Calculated properties

HHfO (P$\bar{4}$m2, tetragonal) by DFT (r2SCAN) → bulk modulus B$_0$ 183 GPa
GeO$_2$ (I4/m, tetragonal) by DFT (r2SCAN) → bulk modulus B$_0$ 148 GPa [measured: GeO2 (amorphous): bulk modulus = 24 GPa (adiabatic)]